Calculated properties

Ge1 Li2 Mn9 O12 in P3m1, No. 156 was studied in r2SCAN+U, where its E_f equals -1.95 eV per atom.

The (11-20) surface of Nb2W3Mo4 in P-3m1 was studied in r2SCAN, where its vacuum work function equals 4.58 eV.

N1 O5 P1 in P21/m, No. 11 was studied in r2SCAN+rVV10, where its net spin moment equals 0.00 μ_B/atom.

Within r2SCAN+rVV10, the (0001) surface of CrNb4Se8 in P63/mmc is found to have a surface energy γ of 0.70 J m-2.

Within r2SCAN, Ga2 O5 Ta1 in P-1, No. 2 is found to have a calculated band gap of 3.55 eV.

Mg2 Mo1 O5 in Cc, No. 9 was studied in r2SCAN, where its density equals 4.20 g cm⁻³ and its formation energy with respect to competing phases equals 72 meV/atom.

Within HSEsol, RbPt2S3 in P-3m1 is found to have a net spin moment of 0.00 μ_B/atom.

Within r2SCAN, As3 Cu2 Sr1 Ta1 in Pnma, No. 62 is found to have a density of 6.57 g cm⁻³, a formation energy with respect to competing phases of 98 meV/atom, a cohesion energy of 4.27 eV per atom and a D(EF) of 0.06 per eV per atom.

Within r2SCAN, the (0001) Co3 Cu3 Se8 surface in R-3m, No. 166 (no spin) is found to have a surface energy γ of 0.52 J m-2.

Within r2SCAN+rVV10, Sb3 Te5 in P-3m1, No. 164 is found to have a net spin moment of 0.00 μ_B/atom.

Co3 Si1 Sn1 in P4/nmm, No. 129 was studied in r2SCAN, where its E_f equals -0.13 eV per atom.

Au2 Co1 Mo2 Te5 in P21/m, No. 11 was studied in r2SCAN+rVV10, where its net spin moment equals 0.10 μ_B/atom.